[DFT (r2SCAN)] Cu2YCeO2S2 (P4mm, #99): net magnetic moment = 0.12 μB/atom
[rev-vdW-DF2] yttrium hypocarbide electride: net magnetic moment = 0.11 μB/atom
[AM05] inverse spinel diiron nickel tetraoxide (Imma, #74): net magnetic moment = 0.27 μB/atom; vs experiment: NiFe2O4 (inverse spinel, Fd-3m): saturation moment per atom = 0.343 μB (0 K)
[PBE0] coulsonite (V2FeO4): net magnetic moment = 0.00 μB/atom; vs experiment: saturation moment per atom = 0.279 μB (spinel, 4.2 K)
[DFT (r2SCAN)] Zn3FeLa4 (P4/mmm, #123): net magnetic moment = 0.29 μB/atom
[r2SCAN+U] Ag2NiCoF7 (Imma): net magnetic moment = 0.18 μB/atom
[DFT (r2SCAN)] MgCaSr2 (Imm2, #44): net magnetic moment = 0.03 μB/atom
[DFT (r2SCAN)] Rh3FeSc4 (I4/mmm, #139): net magnetic moment = 0.00 μB/atom
[r2SCAN+rVV10] Na2CePuSe4 (P2/m): net magnetic moment = 0.75 μB/atom
[vdW-DF-cx] CeCu2Si2 (I4/mmm): net magnetic moment = 0.00 μB/atom
[DFT (PBE)] Re2Cd2O7 (Fd-3m, #227): net magnetic moment = 0.00 μB/atom
[r2SCAN+rVV10] PdBa4N (C2/m, #12): net magnetic moment = 0.00 μB/atom
[r2SCAN+rVV10] Ba3SiO (C2/m, #12): net magnetic moment = 0.00 μB/atom
[DFT (r2SCAN)] AlCaSr (C2/m, #12): net magnetic moment = 0.00 μB/atom
[r2SCAN+U] CrHgF6 (P-1, #2): net magnetic moment = 0.25 μB/atom
[r2SCAN+rVV10] Ca5Sb2P (Pnma, #62): net magnetic moment = 0.00 μB/atom